First-principles data

LDA predicts that Ge substituting for Al (site 2 of 4) in Al7P3As4 in C2 (1 in 14) (remark: doubtful: it includes the strain energy of another functional's geometry) has an energy of substitution of 1.94 eV.
MACE-MPA-0 (machine-learned potential) gives O substituting for S in ZrSiS in P4/nmm (1 in 8) an energy of substitution of -0.77 eV.
LDA predicts that a Mg-on-Sb substitution (Mg_Sb) (next to 3 S and 3 Te) in GeSb2S2Te2 in R3m (1 in 8) has an energy of substitution of -1.71 eV.
PBE predicts that a C-on-N substitution (C_N) (site 1 of 2) in Li16Nb2N8O in R-3 (1 in 8) has an energy of substitution of 4.03 eV.
PBE predicts that a Ru-on-Os substitution (Ru_Os) in LuOs3B2 (lutetium osmium boride) in P6/mmm (1 in 18) (remark: doubtful: it includes the strain energy of another functional's geometry) has an energy of substitution of -0.35 eV.
PBE predicts that Sr substituting for Ca (site 1 of 2) in Ca2ZnGe3H2 in Pm (1 in 8) has an energy of substitution of -0.12 eV.
PBE predicts that a Mg-on-Ga substitution (Mg_Ga) in In5Ga2AlSb8 (indium gallium aluminum antimonide) in Amm2 (1 in 4) has an energy of substitution of 0.08 eV.
PBEsol gives a Si-on-Al substitution (Si_Al) (site 1 of 5) in Al5As4Sb in R3m (1 in 20) an energy of substitution of 1.62 eV.
PBE gives an As-on-P substitution (As_P) in β-trilithium phosphate (1 in 4) an energy of substitution of 3.98 eV.
PBE predicts that a N-on-O substitution (N_O) (next to 2 Re) in WReO6 (tungsten rhenium oxide) in P4/mmm (1 in 24) (remark: doubtful) has an energy of substitution of 3.13 eV.
PBEsol predicts that an Ag-on-Si substitution (Ag_Si) in GeSiO4 in C2221 (1 in 4) has an energy of substitution of 10.90 eV.
SevenNet-l3i5 (machine-learned potential) gives a Cl-on-S substitution (Cl_S) (site 4 of 4) in TaMo3S8 (tantalum molybdenum sulfide) in P-6m2 (1 in 24) (remark: doubtful: it includes the strain energy of another functional's geometry) an energy of substitution of 0.25 eV.
SevenNet-l3i5+D3(BJ) (machine-learned potential) gives a Ge-on-Ga substitution (Ge_Ga) in InGaZnO4 (indium gallium zinc oxide) in R3m (1 in 4) an energy of substitution of 1.36 eV.
SevenNet-l3i5 (machine-learned potential) predicts that an O-on-S substitution (O_S) in Hf2S (dihafnium sulfide) in P63/mmc (1 in 8) has an energy of substitution of -0.30 eV.
PET-MAD-S 1.6 (machine-learned potential) predicts that a Sc-on-Ti substitution (Sc_Ti) (3-fold site) in Ti8C5 (titanium carbide) in R-3m (1 in 16) has an energy of substitution of 0.57 eV.
r2SCAN+rVV10 predicts that an Ag-on-Zn substitution (Ag_Zn) in stannite-type CuZn2GaS4 (1 in 8) has an energy of substitution of 2.16 eV.
MACE-MPA-0 (machine-learned potential) gives a Pb-on-Ga substitution (Pb_Ga) in wurtzite gallium(III) arsenide in P63mc (1 in 24) an energy of substitution of 1.32 eV.
PET-OMat-S+D3(BJ) (machine-learned potential) predicts that a Ga-on-Cd substitution (Ga_Cd) in CdCl2 (cadmium(II) chloride) in C2/m (1 in 12) has an energy of substitution of 1.09 eV.
LDA predicts that Pb substituting for Sb (site 2 of 2) in Sb4Se3Te3 in P-1 (1 in 12) (remark: doubtful: it includes the strain energy of another functional's geometry) has an energy of substitution of -0.31 eV.
LAK gives Ga on a lattice site (Ga_Si) (site 1 of 2) in R8 elemental silicon (1 in 32) (remark: doubtful: it includes the strain energy of another functional's geometry) an energy of substitution of 0.83 eV.
rVV10 gives an As-on-Se substitution (As_Se) (next to 3 Ge) in SnGeSe2 in Pmn21 (1 in 16) an energy of substitution of 1.27 eV.
PBEsol gives a Pb-on-Al substitution (Pb_Al) in SrLaAlO4 (LSAO) in I4mm (1 in 5) an energy of substitution of 8.76 eV.
PBE predicts that a Se-on-S substitution (Se_S) (site 1 of 4) in 8H-zinc(II) sulfide (1 in 24) has an energy of substitution of 0.26 eV.
LDA gives an Au-on-Zn substitution (Au_Zn) in NaZnSb (sodium zinc antimonide) in P4/nmm (1 in 8) (remark: doubtful: it includes the strain energy of another functional's geometry) an energy of substitution of -0.23 eV.